Calculated properties

According to DFT-PBEsol, K₂PdTe₂ (Cmc2₁) has a mean electron mass of 0.47 electron masses.
At the DFT-r2SCAN level, Zn₃Cd₂S₄Se (P1) shows a mean electron mass of 0.16 electron masses.